4H-SiC [P63mc], Sc on Si's site next to interstitial O, 4H polytype, charge -3, Cs symmetry; PBEsol at r²SCAN's lattice; average distance between the defect O atom and 3 neighboring Si atoms: 1.783 angstrom